Calculated properties

Formula	Space group	Case	Theory	Remark	Near-Fermi-level density of states (DOS, window half-width ≈ 0.2 eV) [states/eV per atom]
Zn4OTe3	P-43m	-1.5% biaxial strain in the (001) plane	r2SCAN	doubtful	0.105